Computed values

At the MACE-MPA-0 (machine-learned potential) level, In2Al2P3As (Pmm2) shows an average volume per atom of 24 Å³/atom.
At the DFT-PBEsol level, neutral antisite Zr on the Hf sublattice (Zr_Hf) in HfZrTiN3 (P3m1) (cell size N_atoms = 24) shows an electronic density of states near the Fermi level (within about 0.4 eV) of 0.337 states/eV per atom.
According to DFT-PBE, the (100) surface of VRuN (I-4m2) (4.0 Å film) has a workfunction of 4.2 eV.
At the DFT-PBE level, the (100) surface of TiCu (Pnma) (5.2 Å film) shows a surface energy per unit area of 1.8 J/m^2.
At the DFT-PBE level, In4Ga6ScAlN12 (Cm) shows an effective mass of electrons of 0.11 m₀.
At the RPBE level, a (100)-oriented surface of HgMg4Te5 (I-4) (20.4 Å thin film) shows an IP of 5.5 eV.
According to DFT (LDA), neutral interstitial N (N_i) in LiIn (Pm-3m) (32-atom supercell, Li-rich conditions) (remark: doubtful: it includes the strain energy of another functional's geometry) has a formation energy E_f of 0.1 eV.
At the rVV10 level, fcc elemental gallium shows an electronic density of states near the Fermi level (within about 0.4 eV) of 0.390 states/eV per atom.
According to PBE0@PBE, the (10-11) surface of corundum-type In2O3 (R-3c) (9.2 Å film) has a calculated band-gap energy of 2.9 eV. When bulk In2O3 (corundum (α), R-3c) is measured, the optical gap is 3.7 eV.
At the DFT-PBE level, neutral antisite As on the Ga sublattice (As_Ga) (site 1 of 2) in Ga3AlAs4 (Pmm2) (cell size N_atoms = 32) shows a calculated occupied-unoccupied gap of 0.195 eV.
At the PBE0@PBE level, CdCl2-type cadmium(II) bromide (R-3m) shows a calculated band-gap energy of 4.6 eV. When it is measured, the band gap is 4.5 eV.
At the optB86b-vdW level, CaCu5-type LaCu5 shows an electronic density of states near the Fermi level (within about 0.4 eV) of 0.624 states/eV per atom.
At the DFT-PBEsol level, VMnB4 (Pmmm) shows an electronic density of states near the Fermi level (within about 0.4 eV) of 0.455 states/eV per atom, a DOS spin polarization near E_F of 6.59 % and a largest single-site spin moment (m_max) of 1.665 μB.
According to DFT-PBE, a (10-10)-oriented surface of delta-Ni2Al3 (10.5 Å thin film) has an electronic density of states near the Fermi level (within about 0.2 eV) of 0.435 states/eV per atom.
At the optB88-vdW level, the (101) surface of TlSe-type InTlTe2 (I4/mcm) (5.4 Å film) (remark: doubtful: the cells may differ in a second way, such as a distortion that only some of them made, so their differences needn't come from the stated change) shows an IP of 4.7 eV.
At the WC level, a (0001)-oriented slab of tantalum digermanide (ca. 9 Å thick, outermost germanium exchanged for silicon) shows an electronic density of states near the Fermi level (within about 0.2 eV) of 0.760 states/eV per atom.
According to DFT-PBE, a (010)-oriented surface of TiMoAl6 (C2/m) (9.5 Å thin film) has an avg. NN distance r_NN of 2.669 Å, a slab thickness between the outermost nuclei of 7.745 Å and a shortest interatomic distance d_min of 2.554 Å.
According to DFT-PBE, Au substituting for Pd in Pd (Fm-3m) (1 in 27) (remark: doubtful) has an electronic density of states near the Fermi level (within about 0.4 eV) of 1.518 states/eV per atom.
According to DFT-PBE, CoNiSi2 (Pmm2) has an electronic density of states near the Fermi level (within about 0.2 eV) of 0.370 states/eV per atom, an average Fermi velocity of 3.928 10⁵ m/s, a DOS spin polarization near E_F of -30.11 % and a largest single-site spin moment (m_max) of 0.351 μB.
According to DFT (r2SCAN), anatase-type stannic oxide has a polycrystalline shear modulus in the Voigt-Reuss-Hill approximation of 55.49 GPa, an E_VRH of 149.8 GPa, an elastic modulus C11 of 322.5 GPa, an elastic modulus C12 of 79.15 GPa, an elastic modulus C13 of 121.7 GPa and an elastic modulus C33 of 214.7 GPa. Experimentally, SnO2 (P42/mnm) has a shear modulus of 101.7 GPa and a Young's modulus of 236 GPa (298 K).
At the DFT-PBE level, neutral interstitial H (H_i) in hafnium titanate (P2_1/m) (cell size N_atoms = 24) shows a total spin moment m_s of the cell of 1 μB and a largest single-site spin moment (m_max) of 0.311 μB.
At the DFT-PBE level, a (11-20)-oriented surface of titanium monoaluminide (P-6m2) (4.3 Å thin film) shows a workfunction of 3.8 eV.
At the DFT (LDA) level, a (010)-oriented surface of Mg3Cu5 (Amm2) (17.9 Å thin film) (remark: doubtful: it includes the strain energy of another functional's geometry) shows a surface energy per unit area of 1.7 J/m^2.
According to DFT-PBEsol, Zn8SeS6O (F-43m) has a crystal density of 4.529 g/cm³, an avg. NN distance r_NN of 2.226 Å, a cell parameter a of 10.59 Å, an avg. distance from Se to its 4 NNs of 2.375 Å and an avg. distance from O to its 4 NNs of 2.082 Å.
At the PW91 level, yttrium zirconate (Fd-3m) (remark: doubtful: it includes the strain energy of another functional's geometry) shows a heat of formation of -3.6 eV atom⁻¹. Experiment gives Y2Zr2O7 (Fm-3m) a formation enthalpy of -985.18 kcal/mol (298 K).
At the DFT-PBE level, the (001) surface of SrRuO3 (Pnma) (8.4 Å film) shows a surface energy per unit area of 1.0 J/m^2.
At the PET-MAD-S 1.6 (machine-learned potential) level, Ta4C3N (Fmm2) shows an average volume per atom of 11 Å³/atom.
According to DFT-PBEsol, ScAlIn2O6 (R3) has a heat of formation of -2.4 eV atom⁻¹.
According to r²SCAN+D3(BJ), S substituting for Se (3-fold site) in laitakarite (Bi4Se3) (R-3m) (1 in 12) (remark: doubtful: it includes the strain energy of another functional's geometry) has a substitutional energy of 0.0 eV.
At the DFT-PBE level, Hf substituting for Zr in Zr2AlN (P63/mmc) (25% Hf) shows an electronic density of states near the Fermi level (within about 0.4 eV) of 0.366 states/eV per atom.
According to PBE+D3(BJ), an atomically thin sheet of Hf3TaSSe7 (Cm) (1 ML) has a cleavage energy of 0.5 J/m^2.
At the DFT-PBE level, Mo incorporated on the Ti sublattice (Mo_Ti) in SiTiN2 (R-3m) (1 of 7 replaced) shows an electronic density of states near the Fermi level (within about 0.4 eV) of 0.256 states/eV per atom.